Simulation summary

Task: estimate the HSE12s result for AlRuSr2O6 (#225) (biaxial ε∥ = +1%, (001) plane) (remark: not the ground state).
Answer: min. optical phonon freq. at Γ (imag. as negative) 41.49 cm^-1